First-principles data

* rhombohedral CsCo2SbBr8 in R-3: r2SCAN+U+rVV10 valence-band separation Ev1 − Ev2 within the VBM spin channel 0.05 eV
* trigonal Ta3SeIBr6 in P3m1: r2SCAN+rVV10 shifted to the HSE06 gap n∞ 2.62, ε_inf 6.85, refractive index at a wavelength of 589 nm 2.48, static electronic birefringence 0.306, Δn(589 nm) 0.540, energy at which direct absorption first reaches 1 per micrometre 1.52 eV
* cubic Cs2ZnRu(CN)6 in Fm-3m: DFT-r2SCAN modulus of rigidity (G) 10.1 GPa, tensile modulus 28.8 GPa, Poisson's ratio ν 0.42, mass density 3.28 g/cc, bulk modulus −V(∂P/∂V) 61.6 GPa, universal anisotropic index 7.1
* MnFeN2 in I-42d: DFT-r2SCAN ε′(633 nm) 6.6, imaginary part of the dielectric constant at a wavelength of 633 nm 14
* rhombohedral Ba8AsP3Br4 in R-3m: r2SCAN+rVV10 average QTAIM atomic volume of Ba 30.0 Å³, average QTAIM atomic volume of As 46.3 Å³, average QTAIM atomic volume of P 43.9 Å³, average QTAIM atomic volume of Br 44.1 Å³
* KAu2O4 in I41/a: DFT-r2SCAN PDOS(EF) of gold 5d orbitals per eV per atom of Au 0.26, PDOS(EF) of oxygen 2p orbitals per eV per atom of O 0.42
* tetragonal La2IrPd3Ga4 in P-4m2: DFT-r2SCAN average QTAIM atomic volume of La 21.6 Å³, average QTAIM atomic volume of Ir 23.4 Å³, average QTAIM atomic volume of Pd 21.6 Å³, average QTAIM atomic volume of Ga 15.5 Å³
* orthorhombic Pd8Cu2Se in Immm: DFT-r2SCAN volume-normalised absorption cross-section of a small spherical particle in water over 400–700 nm 18 μm²/μm³, volume-normalised absorption cross-section of a small spherical particle in water over 700–1350 nm 4.3 μm²/μm³
* Ca3Ti2Si3O12 garnet: DFT-HSE06 largest sphere-integrated Ti moment magnitude 0.72 Bohr magnetons
* tetragonal Mg14ZnCoO16 in P4/mmm: DFT-r2SCAN mean-field estimate of the ordering temperature 179 K, θCW -169 K, total magnon bandwidth W_mag 32 meV, spin-wave velocity along the fastest direction 21 km/s, min. magnon speed 0.44 km/s
* monoclinic BaVO2(AsO4) in P21/c: DFT-r2SCAN K0 64 GPa
* orthorhombic Sc2S2ICl in Pmm2: r2SCAN+rVV10 density of states effective mass of holes 1.2 m0, effective density of states for holes at room temperature 3.2e+19 per cm³, splitting of the top two valence bands 0.38 eV